{"compound": "intermetallic Mg7Au2In", "space_group": "I4/mmm", "system": "(102) face", "method": "r²SCAN", "specific surface energy [J/m²]": 0.8}